Calculated properties

compound; space group; system; theory; remark; result
osmium; P6_3/mmc; (0001) intrinsic stacking fault of type I2 with an N interstitial; RPBE on r2SCAN geometries; not checked against measurements; segregation energy for the most stable site in the planar fault, with negative values meaning binding -1.266 eV
elemental ruthenium; Fm-3m; S_Ru at the (111) intrinsic stacking fault; r2SCAN (VASP); "not checked against measurements; the reference site may not be converged; a lower structure may be missing"; "E_seg at the site nearest the fault plane, negative for binding 0.535 eV; segregation energy at the lowest-energy site near the fault (negative = bound) 0.003 eV"
wolfram; Im-3m; substitutional Cr solute on the W site at a coherent (112) twin boundary; RPBE on r2SCAN geometries; "not checked against measurements; the guest's magnetic state differs between sites; this method finds another magnetic state"; "E_seg at the site nearest the fault plane, negative for binding 0.087 eV; segregation energy at the lowest-energy site near the fault (negative = bound) -0.109 eV"
cadmium monosulfide; P6_3mc; oxygen on a sulfur site at an I2-type (0001) stacking fault, charge 0; PBEsol on r2SCAN geometries; not checked against measurements; "E_seg at the site nearest the fault plane, negative for binding 0.024 eV; segregation energy at the lowest-energy site near the fault (negative = bound) -0.001 eV"
W_Al defect in the topmost plane of the Al-terminated (100) surface of NiAl; -; -; RPBE on rescaled rev-vdW-DF2 geometries; the same calculation in rev-vdW-DF2 missed its lab check on pure metals; segregation energy ΔE_seg referenced to a like site 5.7 Å beneath the surface (negative values favour this site) 0.17 eV
columbium; Im-3m; substitutional Cr solute on the Nb site at a coherent (112) twin boundary, after sliding sideways from the ideal structure; r2SCAN; "not checked against measurements; the reference site may not be converged"; E_seg at the site nearest the fault plane, negative for binding -0.019 eV
indium monoarsenide; F-43m; interstitial Li atom at an intrinsic stacking fault (ISF) on (111), charge +1; r2SCAN (VASP); "not checked against measurements; uncertain by about 0.005 eV from the potential step across the fault"; "minimum segregation energy over sites in the planar fault, for the side of the polar fault on which the defect has the lower energy, negative if bound to the fault 0.159 eV; minimum segregation energy over sites near the planar fault, for the side of the polar fault on which the defect has the lower energy, negative if bound to the fault -0.002 eV"
gold; Fm-3m; substitutional Mn solute on the Au site at a coherent (111) twin boundary; PBEsol on r2SCAN geometries; not checked against measurements; "E_seg at the site nearest the fault plane, negative for binding 0.026 eV; segregation energy at the lowest-energy site near the fault (negative = bound) 0.003 eV"
Sn_Si defect 2.1 Å beneath the Sc-terminated (010) surface of ScSi; -; axes c < a < b; RPBE on rescaled rev-vdW-DF2 geometries; "the same calculation in rev-vdW-DF2 missed its lab check on pure metals; reference state: run without spin, though it may be magnetic"; segregation energy ΔE_seg referenced to a like site 5.4 Å beneath the surface (negative values favour this site) -0.08 eV
boron monoarsenide; F-43m; Li interstitial at the (111) CTB, a rotation twin, charge +1; HSE06 on r2SCAN geometries (VASP); "not checked against measurements; uncertain by about 0.005 eV from the potential step across the fault"; "minimum segregation energy over sites in the planar fault, for the side of the polar fault on which the defect has the lower energy, negative if bound to the fault 0.019 eV; minimum segregation energy over sites near the planar fault, for the side of the polar fault on which the defect has the lower energy, negative if bound to the fault -0.002 eV"
substitutional H at the Co site 0.9 Å below the Co/Si-terminated CoSi(100) surface; -; H sits at the side of the vacancy, whose formation is included; BEEF-vdW on rescaled rev-vdW-DF2 geometries; the same calculation in rev-vdW-DF2 missed its lab check on pure metals; segregation energy ΔE_seg referenced to a like site 4.3 Å beneath the surface (negative values favour this site) -0.87 eV
substitutional Nb at the Co site 1.9 Å below the Co/Si-terminated CoSi2(110) surface; -; Nb relaxes off the site; r2SCAN+rVV10 on rescaled rev-vdW-DF2 geometries; "the same calculation in rev-vdW-DF2 missed its lab check on pure metals; reference state: metastable, as the impurity lies lower away from the site"; segregation energy ΔE_seg referenced to a like site 3.8 Å beneath the surface (negative values favour this site) -0.93 eV